DFT results

Crystal & Symmetry & System & Theory & Remark & Result \\
\hline
nitrogen vacancy (V_N) close to the interface between amorphous Al$_2$O$_3$ and amorphous Si$_3$N$_4$ & - & 0.2 Å into the amorphous Si3N4 from interface 2, at a site bonded to 2 Al + 2 Si & HSE06 & one site in one model; the defect moves or rebonds away from this site & total spin moment in charge state +2 1 μB; minimum Si-Al distance across the vacancy (q = +2) 2.58 angstrom; peak single-atom spin from Hirshfeld population analysis, on Al, in the +2 charge state 0.23 μB \\
Ti(OiPr)4 adsorbed on bare rutile SnO2(110) & - & coverage 0.58 per nm², intact & r2SCAN+rVV10 & not checked against measurements; depends on the slab's thickness & electronic adsorption energy ΔE$_{ads}$, exothermic negative -3.42 eV \\
Mo & Im$\bar{3}$m, No. 229 & self-supporting film (orientation (100), thickness 0.63 nm), 4 atomic layers, with 10.1 Cl atoms/nm² adsorbed in an ordered layer on the top face, 300 K, current along [011] & RPBE on rescaled r2SCAN geometries & not checked against measurements; the adsorbed atoms are so close that they probably repel and overlap; for the clean film: functionals differ widely on its moments & ballistic conductance ratio G/G$_{clean}$ (same crystallographic direction) 0.549 \\
polar orthorhombic (Pca21) ZrO$_2$ with Lu on 18.8% of the cation sites and compensating vacancies on 4.69% of the O sites & - & stress-free, one quasi-random Zr26Lu6O61 cell, single domain, axis 1 the long one and 3 along the polarization as counted from fluorite & HSE06 & not checked against measurements; the polar phase is strongly distorted; functionals disagree widely & piezoelectric coefficient e$_{33}$ 0.38 C m⁻² \\
amorphous Si$_3$N$_4$ film surface with NH$_2$ and NH site densities of 4.3 and 4.3 nm⁻², respectively & - & reaction [C4H11O3Si]* + Ru(tmm)(CO)3 → [C4H11O3Si]Ru(tmm)(CO)2* + CO (Ru(tmm)(CO)3 = tricarbonyl(trimethylenemethane)ruthenium) at a full inhibitor layer of butyltrihydroxysilane (bound by Si(nBu)(OH)3 + NH2* → SiC4H11O3* + NH3; 3.4 per nm²), less one molecule per cell,, 1.16 nm² cell, gas at 10 Pa & transition-state theory on optB88-vdW//r2SCAN+rVV10 & not checked against measurements; its edge-sharing tetrahedra may be unusually reactive; one patch of a glass that a learned potential made; the reference layer relaxed to a lower form; the slab has a lower form; with estimated vibrations & base-10 logarithm of the per-site net rate in s⁻¹ at 150 °C, assuming no competing reactions -11.1; base-10 logarithm of the per-site net rate in s⁻¹ at 250 °C, assuming no competing reactions -9.0; base-10 logarithm of the per-site net rate in s⁻¹ at 350 °C, assuming no competing reactions -7.6 \\
the gas-phase dissociation TaFCl4 → TaCl4 + F & - & - & B2GP-PLYP-D3(BJ)//ωB97X-D3(BJ) & not checked against measurements & BDE at 0 K 5.40 eV \\
gas-phase formation of Zr(SiCl$_3$)Cl$_3$ and HCl from ZrCl$_4$ and SiHCl$_3$ by silylation & - & - & ωB97X-D3(BJ) & - & reacting Zr-Cl bond length in reactant 1 2.31 angstrom; Mayer bond index for the Zr-Cl bond that reacts in the first reactant 1.12; Zr Hirshfeld charge (first reactant) 0.63 e; H–Si interatomic distance for the bond undergoing reaction in the second reactant 1.47 angstrom; Mayer bond order of the reacting H-Si bond in the second reactant 0.94 \\
amorphous InGaZnO$_4$ quenched at 270 K/ps & - & O atom (bonded to 1 In, 1 Ga and 2 Zn; to 1 In, 1 Ga and 1 Zn without the defect; 3.56 Å from the defect) at interstitial H (charge +1; as a hydroxyl; nearest metals Ga at 2.3 Å, Zn at 2.5 Å, Zn at 2.6 Å, Ga at 2.6 Å and Zn at 2.8 Å) & HSE06 on r2SCAN geometries & such values missed their lab check; a learned potential made the glass; includes a lasting rearrangement of the glass & NQCC C_Q for ¹⁷O 1.36 MHz \\
model native oxide of Cu: Cu$_2$O(100), bridging OH coverage 5.6 per nm² & - & inhibitor layer of ethanol (bound by EtOH + OH* → C2H5O* + H2O), 1.43 nm² cell & rev-vdW-DF2//r2SCAN+rVV10 & r2SCAN+rVV10 missed its lab check on layers' densities and losses & reaction energy per added molecule from 4.2 to 4.9 per nm² -0.13 eV; reaction energy per added molecule from 4.9 to 5.6 per nm² -0.16 eV \\
Si & - & titanium at a substitutional site (Ti$_\text{Si}$) & r2SCAN & - & shortest Ti–Si bond length, q = 0 2.46 angstrom; off-center displacement of Ti (charge state 0) 0.23 angstrom \\
gaseous In(acac)3⁺ & - & doublet, cation of: tris(acetylacetonato)indium & ωB97X-D3(BJ) & - & Hirshfeld atomic charge of In 0.70 e; least positive Hirshfeld charge on one acetylacetonato ligand -0.10 e; most positive Hirshfeld charge on one acetylacetonato ligand 0.49 e; Hirshfeld spin on In 0.01; lowest Hirshfeld spin population on one acetylacetonato ligand 0.00; highest Hirshfeld spin population on one acetylacetonato ligand 0.98 \\
perovskite CaTiO3 with 1 Ca for Ti and 1 O vacancy in 8 formula units & - & lowest arrangement found, stress-free & LDA & not checked against measurements & energy relative to 0.875 perovskite CaTiO3 + 0.25 rock-salt CaO 330.2 meV per formula unit \\
BPSG (Si$_{28}$B$_6$P$_4$O$_{75}$ model, Si:B:P = 14:3:2) & - & reaction B-O + HCl → B-Cl + H-O of one molecule with one B-O bond, at one 1.35 Å bond picked for a low product, with the attacked B bonded to 3 O, and the leaving O to 1 B and 1 Si at an angle of 134° to the bond, with the molecule beside it, before it reacts & r2SCAN+rVV10 & the glass is a bond-switching model & distance of the departing oxygen atom from the attacked boron atom 1.35 angstrom; B(attacked)–Cl(molecule) distance 3.06 angstrom; r(Cl_mol···H_transferred) 1.30 angstrom; distance between the leaving-group oxygen and the transferring hydrogen 3.59 angstrom \\
first transition state in the aqueous cleavage of the Si-F bond of Si(OH)F2-F by OH⁻ & - & 3 further explicit waters, etchant at 1 mol/L, associative path; at this point: Si-O forms and 2 H transfers & ωB97M-V/SMD//B3LYP-D4 & - & bond order (Wiberg) of the Si–F linkage to the departing fragment 0.54; IAO charge on the central Si atom 2.00 e; intrinsic atomic orbital (IAO) charge of the departing fluorine -0.64 e; Wiberg index for the partially formed Si-O bond 0.34 \\
wurtzite Ga$_{0.75}$Sc$_{0.25}$N doped with 12.5% Y on the cation sites & - & stress-free, one quasi-random Ga30Sc12Y6N48 cell, single domain & LDA & the same calculation in r2SCAN+rVV10 missed its lab check & piezoelectric tensor component d$_{33}$ 24.2 pm/V; piezoelectric tensor component d$_{31}$ -9.1 pm/V; piezoelectric tensor component d$_{15}$ -3.7 pm/V; effective piezoelectric coefficient d33,f of a clamped film along c 12.37 pm/V \\
F_ad on free-standing ML 2H-MoTe$_2$ & - & - & r2SCAN+rVV10 with spin–orbit coupling & such values missed their lab check & (1+/0) thermodynamic transition level above the valence band edge 0.15 eV; (1+/0) thermodynamic transition level below the conduction band edge 0.89 eV; position of the +1/0 defect transition level relative to E$_{vac}$ -4.79 eV; (0/1-) thermodynamic transition level above the valence band edge 0.37 eV; (0/1-) thermodynamic transition level below the conduction band edge 0.67 eV; position of the 0/-1 defect transition level relative to E$_{vac}$ -4.58 eV \\